Computed values

We ran PBEsol on ordered Zr1.5Ti1.5Sn (Pm) and found that its heat of formation is -0.34 eV per atom.